Calculated properties

Calculations on the (100) orthorhombic InPt<sub>2</sub>As surface (Pmn2<sub>1</sub>) (5.6 Å film) with DFT (PBE) yield a density of states within about 0.2 eV of the Fermi level of 0.514 states/eV per atom.
Calculations on the (100) tetragonal Pb<sub>2</sub>TiBeCa surface (P4/nmm) (4.5 Å film) with DFT (PBE) yield a net magnetic moment of 0.30 μB per atom.
Calculations on the (110) surface of rock-salt SnSb (Fm-3m) (12.9 Å film) with DFT (PBE) yield a work function of 4.36 eV.
Calculations on the (0001) hcp Tb surface (5.6 Å film) with DFT (PBEsol) yield a net magnetic moment of 6.23 μB per atom.